First-principles data

- H-terminated diamond(111) with a single H on every uppermost C atom, etch step (*C)3CH + NF2(g) → (*C)3C• + NHF2(g) (NF2• taking H), 0.88 nm² surface cell: HSE06-D3(BJ)//r2SCAN+rVV10 with a ωB97M-V cluster correction (remark: r2SCAN+rVV10 missed its lab check on barriers; semilocal DFT tends to lower or remove radicals' barriers) ΔE‡ measured from the separated reactants 1.04 eV, activation energy of the reverse reaction starting from the adsorbed products 0.24 eV
- H-containing amorphous SiBCN (8 at.% H, simulated as Si28B24N54C8H10), reaction B-N + CH3OH → B-OCH3 + H-N of one molecule with one B-N bond, one reaction site selected for a low transition state, bond length 1.45 Å, 3 N on the attacked B, 1 H and 2 B on the leaving N, angles to that bond at N of 104° and 118°: r2SCAN on r2SCAN+rVV10 geometries (remark: barely checked against measurements; the glass is a bond-switching model; this glass's gap and easiest reactions may be those of defects; probably about 0.2 eV too low, to judge by coupled cluster on molecules; the attacked bond doesn't fully break) E(TS) − E(free molecule) − E(empty glass) -0.24 eV
- non-crystalline Si2N2O, reaction Si-N + H2S → Si-SH + H-N of one molecule with one Si-N bond, attack at Si bearing 1 O and 3 N, one 1.73 Å bond chosen as representative, leaving N attached to 3 Si with its other bonds 108° and 111° from it: PBE0-D3(BJ) on r2SCAN+rVV10 geometries (remark: barely checked against measurements; a learned potential made the glass; probably about 0.2 eV too low, to judge by coupled cluster on molecules; the attacked bond doesn't fully break) E(TS) − E(free molecule) − E(empty glass) 4.37 eV, transition-state energy above the molecule's lowest state beside the bond 4.46 eV
- slab of Si(110) whose top-layer atoms are each capped with one F, etch step (*Si)(*SiF)2SiF + Cl(g) → (*Si)(*SiF)SiClF + *SiF• (Cl• breaking the Si-Si chain bond), 1.25 nm² surface cell: RPBE//r2SCAN+rVV10 (remark: r2SCAN+rVV10 missed its lab check on barriers; a barrierless path may exist; a lower path may exist; any barrier to the etchant's arrival is left out; other bonds change too; semilocal DFT tends to lower or remove radicals' barriers; the saddle covers only a later part of the step; the saddle may be that of another motion; without the halogen atom's spin-orbit coupling) ΔE‡ measured from the separated reactants 0.62 eV
- non-crystalline Ta3N5, reaction Ta-N + CH3OH → Ta-OCH3 + H-N of one molecule with one Ta-N bond, at one 2.11 Å bond chosen for a low-lying TS, where the attacked Ta has 6 N neighbors and the leaving N has 4 Ta, at 95°, 119° and 148° to the bond: r2SCAN+rVV10 (remark: barely checked against measurements; a learned potential made the glass; other bonds change too; probably about 0.2 eV too low, to judge by coupled cluster on molecules; the search is unsure in glasses with a metal; the attacked bond doesn't fully break) E(TS) − E(free molecule) − E(empty glass) 1.13 eV, transition-state energy above the molecule's lowest state beside the bond 0.59 eV
- low-k organosilicate glass (SiCOH) with a 1:1 CH3:Si ratio (Si22C22O33H66 supercell), reaction Si-CH3 + H2S → Si-SH + CH4 of one molecule with one Si-CH3 bond, one site picked for a low-lying TS, d(Si–C) = 1.84 Å, attacked Si bound to 3 O + 1 C, leaving C to 3 H + 1 Si, ∠Si–C–X = 111°, 111°, 112°: PBE0-D3(BJ) on r2SCAN+rVV10 geometries (remark: barely checked against measurements; the glass is a bond-switching model; probably about 0.2 eV too low, to judge by coupled cluster on molecules) E(TS) − E(free molecule) − E(empty glass) 1.92 eV, transition-state energy above the molecule's lowest state beside the bond 2.39 eV
- β-Si3N4(0001) with 6.0 NH2 and 6.0 NH per nm², reaction N-SiH2(NEt2)* + NH2 → N-SiH(NH2)(NEt2)* + H (ligand's substitution by a radical; following N-H* + SiH2(NEt2)2 → N-SiH2(NEt2)* + HNEt2; the grafted Si is bonded to one NH of the surface), 1.50 nm² cell: r2SCAN+rVV10 (remark: not checked against measurements; a barrierless path may exist; a higher saddle may lie on the way; a lower path may exist) apparent barrier referenced to separated reactants -0.02 eV, reverse reaction barrier relative to the adsorbed product state 0.85 eV
- non-crystalline Si4O5N2, reaction Si-N + HBr → Si-Br + H-N of one molecule with one Si-N bond, single reaction site picked for a low TS: breaking bond 1.62 Å, first shell of attacked Si 4 N, first shell of leaving N 2 Si, angle at leaving atom 142°: r2SCAN+rVV10 (remark: barely checked against measurements; a learned potential made the glass; probably about 0.2 eV too low, to judge by coupled cluster on molecules; the highest of 2 saddles; the attacked bond doesn't fully break) E(TS) − E(free molecule) − E(empty glass) -0.22 eV, transition-state energy above the molecule's lowest state beside the bond 0.22 eV
- (0001) surface of GaN with an F : top-Ga ratio of 3 : 4, ligand transfer F* + Hhfac → hfac* + HF, which hands hfac to a top Ga atom (originally bonded to 3 N and 3 F), 1.40 nm² surface cell: ωB97M-V//r2SCAN+rVV10 (remark: r2SCAN+rVV10 missed its lab check on barriers; a higher saddle may lie on the way; the polar slab has an unscreened field) energy of the TS referenced to the separated reactants -1.62 eV
- non-crystalline Hf2Si2O5N2, reaction Hf-N + H2 → Hf-H + H-N of one molecule with one Hf-N bond, for one 2.05 Å bond between the attacked Hf (bound to 4 O, 1 N) and the leaving N (bound to 1 Si, 2 Hf, at 99° and 122° to the bond), selected for a low-energy transition state: rev-vdW-DF2 on r2SCAN+rVV10 geometries (remark: barely checked against measurements; a learned potential made the glass; probably about 0.2 eV too low, to judge by coupled cluster on molecules; the search is unsure in glasses with a metal; the attacked bond doesn't fully break) E(TS) − E(free molecule) − E(empty glass) 0.75 eV, transition-state energy above the molecule's lowest state beside the bond 0.24 eV
- hydrogenated amorphous carbon with 36 atomic percent hydrogen (simulated as C96H54), reaction C=C + HBr → C(Br)-CH of one molecule with one C=C bond, site-averaged over 3 representative bonds: r2SCAN on r2SCAN+rVV10 geometries (remark: barely checked against measurements; the glass is a bond-switching model; probably about 0.2 eV too low, to judge by coupled cluster on molecules; many such bonds gave no path) E(TS) − E(free molecule) − E(empty glass) 2.09 eV
- amorphous Ta2O5, reaction Ta-O + CH3OH → Ta-OCH3 + H-O of one molecule with one Ta-O bond, at one 1.9 Å bond picked for a low transition state, with the attacked Ta bonded to 6 O, and the leaving O to 2 Ta at an angle of 130° to the bond: rev-vdW-DF2 on r2SCAN+rVV10 geometries (remark: barely checked against measurements; a learned potential made the glass; other bonds change too; probably about 0.2 eV too low, to judge by coupled cluster on molecules; the search is unsure in glasses with a metal; the attacked bond doesn't fully break) E(TS) − E(free molecule) − E(empty glass) 0.39 eV, transition-state energy above the molecule's lowest state beside the bond 0.39 eV